First-principles data

hydroxylated α-Al2O3(0001) slab carrying 15.3 bridging OH groups per square nanometer of surface, C atom (in C2H5Zn; bonded to 3 H and C) of the adsorbed product of the step O-H* + ZnEt2 → O-ZnEt* + C2H6, adsorbed at an areal density of 0.73/nm²
functional: r²SCAN on r²SCAN+rVV10 geometries
remark: the product may have lower forms
ground-state Bader charge of C: -0.03 e
Bader charge of C with the core hole (hole charge included): -1.06 e
increase in the adsorbate's Bader electron population with the core hole (an overestimate of the charge transfer): 0.10

amorphous SiO2 with 4.1 OH groups/nm², C atom (in a molecule with no bond to the surface; bonded to 3 H and C) of intact adsorbed BuNH2, adsorbed at an areal density of 0.69/nm²
functional: r²SCAN on r²SCAN+rVV10 geometries
remark: one small patch, and a learned potential made the glass; the surface is metastable, as it has a lower form
ground-state Bader charge of C: 0.02 e
Bader charge of C with the core hole (hole charge included): -1.08 e
increase in the adsorbate's Bader electron population with the core hole (an overestimate of the charge transfer): 0.06

Ir(111), with a quarter layer of O in fcc hollows (2×2), C atom (bonded to 3 H and C; one of 3 alike) of intact adsorbed dicobalt hexacarbonyl tert-butylacetylene, coverage 0.98 per nm²
functional: r²SCAN on r²SCAN+rVV10 geometries
remark: at best metastable, as a reacted form is lower
ground-state Bader charge of C: 0.01 e
Bader charge of C with the core hole (hole charge included): -1.10 e
increase in the adsorbate's Bader electron population with the core hole (an overestimate of the charge transfer): 0.53
range of initial-state C 1s core-level shifts among like atoms (max − min): 0.23 eV

clean RuAl(110) surface, C atom (bonded to 2 H and C, and to Ru of the surface) of intact adsorbed GaEt3, adsorbed at an areal density of 1.00/nm²
functional: r²SCAN on r²SCAN+rVV10 geometries
remark: partly dissociated, with a bond stretched by over 18%; at best metastable, as a reacted form is lower
ground-state Bader charge of C: -0.26 e
Bader charge of C with the core hole (hole charge included): -1.09 e
increase in the adsorbate's Bader electron population with the core hole (an overestimate of the charge transfer): 0.68

clean (101)-oriented anatase-type TiO2 surface, C atom (in C5HF6O2; bonded to O and 2 C; one of 2 alike) of reacted hexafluoroacetylacetone (enol) (split into C5HF6O2 (on Ti) and H (on O)), adsorbed at an areal density of 0.86/nm²
functional: r²SCAN on r²SCAN+rVV10 geometries
remark: other products may be lower; less sure, as electrons probably drifted into a level that the hole pulls down
Bader charge of C with the core hole (hole charge included): -0.27 e
increase in the adsorbate's Bader electron population with the core hole (an overestimate of the charge transfer): 0.21

bare Ru(0001), C atom (bonded to 2 H, N and C) of intact adsorbed BuNH2, coverage 0.99 per nm²
functional: r²SCAN on r²SCAN+rVV10 geometries
ground-state Bader charge of C: 0.33 e
Bader charge of C with the core hole (hole charge included): -0.77 e
increase in the adsorbate's Bader electron population with the core hole (an overestimate of the charge transfer): 0.44

gaseous fluorodimethylaluminium (AlMe2F), C atom (bonded to 3 H and Al; one of 2 alike), gas phase, single molecule
functional: r²SCAN on r²SCAN+rVV10 geometries
ground-state Bader charge of C: -0.78 e
Bader charge of C with the core hole (hole charge included): -1.38 e

dimerized (100) surface of Si0.5Ge0.5 with (2×1) periodicity and one hydrogen atom adsorbed on each dimer atom, C atom (in C5H9O2; bonded to 3 H and C; one of 2 alike) of reacted acetylacetone (enol) (turned into C5H9O2 (with H from the slab, on Si)), adsorbed at an areal density of 0.82/nm²
functional: r²SCAN on r²SCAN+rVV10 geometries
remark: one random arrangement of the alloy; other products may be lower
ground-state Bader charge of C: 0.03 e
Bader charge of C with the core hole (hole charge included): -1.09 e
increase in the adsorbate's Bader electron population with the core hole (an overestimate of the charge transfer): 0.12

gaseous N,N'-diisopropylacetamidine (HiPr-amd), C atom (bonded to H, N and 2 C; C-N 1.46 Å, C-C 1.52 to 1.53 Å), gas phase, single molecule
functional: r²SCAN on r²SCAN+rVV10 geometries
ground-state Bader charge of C: 0.44 e
Bader charge of C with the core hole (hole charge included): -0.71 e

O-covered Mo(110) (0.50 ML, threefold sites, 2×1), C atom (bonded to 3 H and N; one of 2 alike) of intact adsorbed HNMe2, adsorbed at an areal density of 0.89/nm²
functional: r²SCAN on r²SCAN+rVV10 geometries
ground-state Bader charge of C: 0.28 e
Bader charge of C with the core hole (hole charge included): -0.81 e
increase in the adsorbate's Bader electron population with the core hole (an overestimate of the charge transfer): 0.30

AlN, C-for-N substitution complexed with an O-for-N substitution, charge 0, atom: C with 4 Al at 1.88 to 1.90 Å, part of the defect
functional: r2SCAN
ground-state Bader charge of C: -2.93 e

TiSi2(001) (Strukturbericht C54, clean surface), C atom (bonded to 3 F and C; C-F 1.34 to 1.35 Å, C-C 1.52 Å) of intact adsorbed hexafluoroacetylacetone (enol), adsorbed at an areal density of 0.64/nm²
functional: r²SCAN on r²SCAN+rVV10 geometries
remark: the thin slab distorts; the surface is metastable, as it has a lower form
ground-state Bader charge of C: 1.83 e
Bader charge of C with the core hole (hole charge included): 0.79 e
increase in the adsorbate's Bader electron population with the core hole (an overestimate of the charge transfer): 0.62